Q: What does DFT (PBE) give for Ge2CSi5 [Pm, monoclinic] (remark: doubtful: it includes the strain energy of another functional's geometry)?
A: The mixing enthalpy with respect to Amm2 Ge3Si5 and Amm2 C3Si5 is 182.5 meV per atom.

Q: What does DFT (PBE) give for ordered Ge0.5Si2.5C [Amm2, orthorhombic] (remark: doubtful: it includes the strain energy of another functional's geometry)?
A: The mixing enthalpy with respect to Amm2 Ge3Si5 and Amm2 C3Si5 is 168.3 meV per atom.